{"formula": "orthorhombic N6NbTa5", "sg": "Imm2, No. 44", "xc": "DFT (PBE)", "a [Å]": 5.840, "b-axis lattice constant [Å]": 9.063, "c [Å]": 5.233, "ρ_calc [g/cm³]": 12.97, "average nearest-neighbor distance ⟨dNN⟩ [Å]": 2.095, "shortest Nb–neighbor distance in the first coordination shell [Å]": 2.062}
{"formula": "PbSi5Ge5C", "sg": "Cm", "xc": "PET-OMAD-S (machine-learned potential)", "formation energy per atom [eV atom⁻¹]": 0.17}